Simulation summary

Formula & Symmetry & Functional & Calculated minimum vertical band gap [eV] \\
\hline
BaThSb2 & R-3m & HISS & 0.873 \\